- MgHf$_2$N$_3$ in Cmmm, #65: r2SCAN net magnetization 0.00 μ_B/atom
- (021) Li$_3$Mn$_3$Sn$_2$ surface in Cmmm, #65: r2SCAN work function Φ 2.74 eV
- (130) AgGaSi$_2$As$_2$P$_2$ surface in C2, #5: r2SCAN surface energy per unit area 0.74 J/m^2
- Ta$_4$V$_2$C in Fd$\bar{3}$m, #227: r2SCAN G-modulus 105 GPa, elastic modulus 273 GPa
- YTa2O5N in Pc, (001) surface: r2SCAN surface energy per unit area 1.63 J/m^2
- Cd2InSbTe2 in Pmn21: r2SCAN optical dielectric constant calculated with r2SCAN 9.48
- (01$\bar{1}$1) CaBi$_5$ surface in P$\bar{3}$m1, #164: r2SCAN (remark: perhaps lowered by a distortion) surface energy per unit area 0.20 J/m^2
- GeO$_2$ in Pmn2$_1$, #31: HSE06 computed bandgap 4.10 eV; vs experiment: GeO2 (rutile, P42/mnm): optical gap 5.35 eV (direct-allowed transition)
- Cs3AgZnGaSb3 in P-6: HSE06+D3 computed smallest valence-to-conduction band separation at the same k-point 1.20 eV, mass density 5.31 g/cm^3, energy above the convex hull of competing phases 13 meV/atom
- NiWO$_4$ in P2/c, #13: r2SCAN+U G-modulus 75 GPa, elastic modulus 196 GPa
- (211) NF$_3$ surface in I$\bar{4}$3m, #217: r2SCAN+rVV10 surface energy per unit area 0.08 J/m^2
- B$_2$O$_4$Zn in I$\bar{4}$, #82, temperature: 300: r2SCAN maximum directional lattice thermal conductivity at room temperature from the Boltzmann transport equation with r2SCAN 28.87 W/(m K), directionally averaged lattice thermal conductivity κ$_l$ at room temperature for a monoisotopic composition (Peierls–Boltzmann equation, r2SCAN) 29.77 W/(m K), fractional four-phonon contribution to the inverse lifetime of heat-carrying phonons at room temperature from Boltzmann transport theory at the r2SCAN level 3.9 %, phonon MFP at 50% of cumulative κ$_L$ at room temperature from the Boltzmann transport equation with r2SCAN 218.9 nm, lattice thermal conductivity along the a axis at room temperature from the Boltzmann transport equation with r2SCAN 28.28 W/(m K), component of the lattice thermal conductivity tensor along b at room temperature (DFT-r2SCAN, BTE) 28.28 W/(m K)